Computed values

DFT (PBEsol) predicts that ScKTe2 [R3m, #160] has a formation energy of -1.14 eV per atom.

DFT (PBEsol) gives NaIrS2 [R-3m, #166] a formation energy of -0.73 eV per atom.

DFT-LDA gives Pd3PtS8 [P-3m1, #164] (remark: doubtful: it includes the strain energy of another functional's geometry) a formation energy of -0.42 eV per atom.

DFT-LDA predicts that InB2N2P [I-4m2, #119] has a formation energy of -0.21 eV per atom.

optPBE-vdW gives In2Ga3N2As3 [Imm2, #44] a formation energy of -0.05 eV per atom.

hybrid DFT (HSE06) predicts that HgCd3STe3 [P3m1, #156] has a formation energy of -0.53 eV per atom.

DFT (PBEsol) predicts that Mg2TeSe [P4/nmm, #129] (m/n superlattice, m = 4, n = 4) has a formation energy of -1.01 eV per atom.

DFT-LDA predicts that GeSbTe3 [R-3, #148] has a formation energy of -0.06 eV per atom.